Simulation summary

Nd<sub>5</sub>NSe<sub>4</sub> in C2/m, #12
functional: r2SCAN
bulk modulus: 78 GPa

Li<sub>23</sub>Zr<sub>12</sub>N<sub>23</sub> in P1, #1
functional: r2SCAN
net moment: 0.00 μB per atom

Gd3AlO6 in Cmc21
functional: r2SCAN
energy of formation: -3.64 eV per atom

ZnTe
functional: HSE06+D3
net moment: 0.00 μB per atom

Mg<sub>4</sub>W<sub>3</sub>O<sub>14</sub> in P-1, #2
functional: r2SCAN+U
remark: the magnetic order is undecided
largest atomic moment: 0.40 μB
magnetisation: 0.05 T
size of the spin polarisation at Fermi level: 100 %
lead of parallel spins over the best other order: 0.0 meV per magnetic atom

Zr8O15 in Pmm2
functional: r2SCAN
bulk modulus: 186 GPa

CsY3Zr5N9 in P3m1
functional: r2SCAN+rVV10
elongation of the equilibrium shape: 1

CsTaS<sub>3</sub> in Cmc2<sub>1</sub>, #36
functional: r2SCAN+rVV10
density: 4.94 g/cm³
energy above competing phases: -41 meV/atom
cohesive energy: 5.04 eV/atom

Lu5GaTe4 in C2/m
functional: r2SCAN+rVV10
bulk modulus: 66 GPa

Mg15TeSe2S12 in Imm2, (001) surface
functional: r2SCAN
surface energy: 0.39 J/m²

ordered AlSb<sub>0.25</sub>As<sub>0.75</sub> in I-42m, #121
functional: r2SCAN+rVV10
volume: 24.2 Å³ per atom

Sr2CrWO6 in I4/m
functional: r2SCAN
density: 7.02 g/cm³
cohesive energy: 6.03 eV/atom
states at Fermi level: 0.16 per eV per atom

Nb<sub>2</sub>InC MAX phase
functional: r2SCAN+rVV10
net moment: 0.00 μB per atom

Rb4Sr2ZrNbO7N in P1
functional: DD-RSH-CAM with spin-orbit coupling
calculated band gap: 5.60 eV

La<sub>3</sub>Ge<sub>5</sub> in P-62c, #190
functional: r2SCAN
density: 6.51 g/cm³
energy above competing phases: -16 meV/atom
cohesive energy: 4.75 eV/atom
states at Fermi level: 0.25 per eV per atom

Cu<sub>5</sub>Si in C2/m, #12
functional: r2SCAN
volume: 11.6 Å³ per atom